DFT results

| Compound | System | Method | Remark | Initial-state ΔBE(O 1s) vs. the O mean in the defect-free film [eV] | Initial-state O 1s core-level binding energy shift relative to the same atom in the defect-free structure [eV] |
|---|---|---|---|---|---|
| amorphous In-Ga-Zn oxide (In:Ga:Zn = 1:4:1) | O atom (bonded to 1 In, 2 Ga and 1 Zn; 3.27 Å from the defect) at interstitial H (charge -1; as a hydroxyl; nearest metals Zn at 2.4 Å, Ga at 2.4 Å, Ga at 2.4 Å, Ga at 2.5 Å and Ga at 2.7 Å) | r2SCAN | not checked against measurements; a learned potential made the glass; metals trap two of the electrons, and in HSE06 such forms are almost never as stable as charge +1; includes a lasting rearrangement of the glass; without the cell's charged background, about 0.2 eV higher per unit of positive charge; with the core hole its sign may differ | -0.11 | -1.13 |
| non-crystalline In-Zn oxide of metal composition In:Zn = 1:1 | O atom (neighbours Zn at 1.91 Å (which has 4 O), Zn at 2.00 Å (4 O), Zn at 2.01 Å (4 O), In at 2.13 Å (4 O); 2.89 Å from the defect) at an O vacancy (charge 0; the missing O was bonded to 1 In and 2 Zn; nearest metals Zn at 1.4 Å, Zn at 1.7 Å, In at 1.9 Å, Zn at 3.4 Å and Zn at 3.5 Å) | r2SCAN | not checked against measurements; a learned potential made the glass; with the core hole its sign may differ | 0.06 | 0.15 |
| non-crystalline In–Ga–Zn oxide with [In]:[Ga]:[Zn] = 2:1:3 | O atom (bonded to 2 In, 1 Ga and 1 Zn; to 1 In, 1 Ga and 1 Zn without the defect; 2.90 Å from the defect) at interstitial H (charge -1; as H on metal; nearest metals Ga at 1.6 Å, Zn at 1.9 Å, Zn at 3.1 Å, In at 3.2 Å and In at 3.3 Å) | r2SCAN | not checked against measurements; a learned potential made the glass; usually not the lowest form at this charge; includes a lasting rearrangement of the glass; without the cell's charged background, about 0.2 eV higher per unit of positive charge; with the core hole its sign may differ | 0.02 | 0.30 |
| non-crystalline In-Zn oxide of metal composition In:Zn = 2:1 | O atom (bonded to 3 In; 3.38 Å from the defect) at an O vacancy (charge +2; the missing O was bonded to 3 In; nearest metals In at 2.0 Å, In at 2.5 Å, In at 3.4 Å, In at 3.5 Å and In at 3.7 Å) | r2SCAN | not checked against measurements; a learned potential made the glass; without the cell's charged background, about 0.2 eV higher per unit of positive charge; with the core hole its sign may differ | -0.51 | -0.20 |
| amorphous In-Ga-Zn oxide (In:Ga:Zn = 3:1:1) | O atom (bonded to 3 In and 1 Ga; to 2 In and 1 Ga without the defect; 3.06 Å from the defect) at an O vacancy (charge 0; the missing O was bonded to 2 In, 1 Ga and 1 Zn; nearest metals Ga at 1.4 Å, In at 2.0 Å, In at 2.2 Å, Zn at 2.6 Å and Ga at 3.2 Å) | r2SCAN | not checked against measurements; a learned potential made the glass; it may ionize in a larger cell; with the core hole its sign may differ | 0.23 | -0.30 |
| non-crystalline In-Ga oxide of metal composition In:Ga = 1:2 | O atom (bonded to 3 In; 3.52 Å from the defect) at interstitial H (charge -1; as a hydroxyl; nearest metals Ga at 2.5 Å, In at 2.6 Å, Ga at 2.8 Å, In at 2.9 Å and Ga at 2.9 Å) | r2SCAN | not checked against measurements; a learned potential made the glass; metals trap two of the electrons, and in HSE06 such forms are almost never as stable as charge +1; includes a lasting rearrangement of the glass; without the cell's charged background, about 0.2 eV higher per unit of positive charge; with the core hole its sign may differ | -0.51 | 0.01 |
| amorphous In-Ga oxide (In:Ga = 3:1) | O atom (bonded to 4 In; 3.36 Å from the defect) at two interstitial H from a split H2 (charge 0; as one H on metal and a hydroxyl; the metals nearest to either H are In at 1.9 Å, In at 2.4 Å, Ga at 2.4 Å, In at 2.5 Å and In at 2.9 Å) | r2SCAN | not checked against measurements; a learned potential made the glass; with the core hole its sign may differ | 0.21 | 0.03 |
| non-crystalline In-Ga oxide of metal composition In:Ga = 1:1 | O atom (bonded to 3 Ga; 3.23 Å from the defect) at an O vacancy with one H 3.0 Å away (charge +1; as H on metal; the missing O was bonded to 2 In and 2 Ga; the metals nearest to the vacant site are In at 2.2 Å, Ga at 2.4 Å, Ga at 2.4 Å, In at 2.8 Å and Ga at 3.4 Å) | r2SCAN | not checked against measurements; a learned potential made the glass; without the cell's charged background, about 0.2 eV higher per unit of positive charge; with the core hole its sign may differ | 0.34 | -0.14 |
| non-crystalline In-Ga oxide of metal composition In:Ga = 1:5 | O atom (bonded to 1 In and 2 Ga; 3.76 Å from the defect) at an O vacancy holding one H (charge -1; as H on metal; the missing O was bonded to 1 In and 2 Ga; nearest metals Ga at 1.3 Å, Ga at 1.8 Å, In at 2.4 Å, Ga at 3.1 Å and Ga at 3.6 Å) | r2SCAN | not checked against measurements; a learned potential made the glass; the structure isn't a minimum in HSE06; it may ionize in a larger cell; metals trap two of the electrons, and in HSE06 such forms are almost never as stable as charge +1; without the cell's charged background, about 0.2 eV higher per unit of positive charge; with the core hole its sign may differ | -0.02 | -0.10 |
| non-crystalline In–Ga–Zn oxide with [In]:[Ga]:[Zn] = 3:2:1 | O atom (bonded to 2 In and 1 Zn; to 2 In, 1 Ga and 1 Zn without the defect; 3.51 Å from the defect) at interstitial H (charge +1; as a hydroxyl; nearest metals Ga at 2.5 Å, In at 2.6 Å, In at 2.7 Å, In at 2.8 Å and In at 2.8 Å) | r2SCAN | not checked against measurements; a learned potential made the glass; without the cell's charged background, about 0.2 eV higher per unit of positive charge; with the core hole its sign may differ | -0.66 | -0.42 |
| non-crystalline In–Ga–Zn oxide with [In]:[Ga]:[Zn] = 1:3:6 | O atom (bonded to 1 Ga and 2 Zn; 2.62 Å from the defect) at an O vacancy with one H 4.2 Å away (charge -1; as H on metal; the missing O was bonded to 1 Ga and 3 Zn; the metals nearest to the vacant site are Zn at 1.4 Å, Zn at 1.4 Å, Zn at 1.6 Å, Zn at 3.4 Å and Zn at 3.4 Å) | r2SCAN | not checked against measurements; a learned potential made the glass; metals trap two of the electrons, and in HSE06 such forms are almost never as stable as charge +1; without the cell's charged background, about 0.2 eV higher per unit of positive charge; with the core hole its sign may differ | -0.25 | -0.17 |
| non-crystalline Ga-Zn oxide of metal composition Ga:Zn = 2:1 | O atom (bonded to 2 Ga and 1 Zn; 3.64 Å from the defect) (the higher in shift of 2 such) at interstitial H (charge -1; as H on metal; nearest metals Zn at 1.6 Å, Ga at 1.9 Å, Ga at 2.9 Å, Ga at 2.9 Å and Ga at 3.0 Å) | r2SCAN | not checked against measurements; a learned potential made the glass; usually not the lowest form at this charge; without the cell's charged background, about 0.2 eV higher per unit of positive charge; with the core hole its sign may differ | -0.32 | -0.17 |